{"compound": "L12 Ir3V", "system": "P = 9 GPa", "method": "PBEsol+DMFT", "largest lasting moment of a d shell in the paramagnet [μB]": 0.112, "largest instantaneous moment of a d shell [μB]": 1.809, "mass enhancement of the quasiparticles": 1.090}
{"compound": "HgCd5S4Se2", "space_group": "P3m1", "method": "GGA-PBEsol", "remark": "doubtful", "lattice thermal conductivity along the c axis at 300 K [W/(m K)]": 2.383}
{"compound": "Pb2SiC", "space_group": "P3m1", "method": "GGA-PBEsol", "formation energy [eV per atom]": 0.64}
{"compound": "SnMgNa2Se4", "space_group": "I-4", "system": "P = 1 GPa", "method": "r2SCAN meta-GGA", "theoretical smallest direct gap [eV]": 2.221}